DFT results

Within DFT-r2SCAN, InGa3PAs3 (space group Amm2) is found to have a softest optical mode frequency at q = 0 (negative if unstable) of 48.53 cm⁻¹, a κ$_{l}$,avg (300 K) of 19.83 W m⁻¹ K⁻¹ and a directionally averaged lattice thermal conductivity at 300 K without isotope scattering of 20.03 W m⁻¹ K⁻¹.
ScNi$_{5}$Al$_{4}$ (space group P4/mmm, #123) was studied in MACE-MPA-0 (machine-learned potential), where its softest optical mode frequency at q = 0 (negative if unstable) equals 77.66 cm⁻¹.